{"formula": "Li2CdO2", "sg": "P-3m1", "xc": "r²SCAN+rVV10", "formation energy [eV per atom]": -1.73}